PBEsol run on In3AlN4 in P3m1, No. 156 finished: elastic tensor component C33 = 273.8 GPa, elastic tensor component C44 = 52.25 GPa, Voigt-Reuss-Hill Poisson ratio ν_VRH = 0.318, empirically predicted hardness HV = 9.230 GPa, aggregate compressional wave velocity VP = 6.058 km/s, vt (polycrystal) = 3.127 km/s
PBEsol run on YSc2N3 in P-3m1, No. 164 finished: elastic tensor component C33 = 400.9 GPa, elastic tensor component C44 = 147.7 GPa
PBE run on CdMgS2 in P3m1 finished: elastic tensor component C33 = 86.07 GPa, elastic tensor component C44 = 16.18 GPa
PBEsol run on PbSiC2 in P3m1, No. 156 finished: elastic tensor component C33 = 363.1 GPa, elastic tensor component C44 = 70.87 GPa
PW91 run on MoSn3S8 in R-3m finished: elastic tensor component C33 = 90.75 GPa, elastic tensor component C44 = 21.99 GPa, Voigt-Reuss-Hill Poisson ratio ν_VRH = 0.245, aggregate compressional wave velocity VP = 3.905 km/s, vt (polycrystal) = 2.268 km/s, θD^el = 258.2 K
PBEsol run on barium fluoride in P-62m, No. 189 finished: elastic tensor component C33 = 105.3 GPa, elastic tensor component C44 = 25.91 GPa
r2SCAN run on CuAu-I ordered InGaAs2 finished: elastic tensor component C33 = 100.9 GPa, elastic tensor component C44 = 46.68 GPa, Voigt-Reuss-Hill Poisson ratio ν_VRH = 0.262, empirically predicted hardness HV = 5.526 GPa, aggregate compressional wave velocity VP = 4.570 km/s, vt (polycrystal) = 2.595 km/s
r2SCAN run on Lu3InN4 in I4/mmm, No. 139 finished: elastic tensor component C33 = 336.9 GPa, elastic tensor component C44 = 139.8 GPa, Voigt-Reuss-Hill Poisson ratio ν_VRH = 0.209, aggregate compressional wave velocity VP = 5.743 km/s, vt (polycrystal) = 3.482 km/s, θD^el = 484.7 K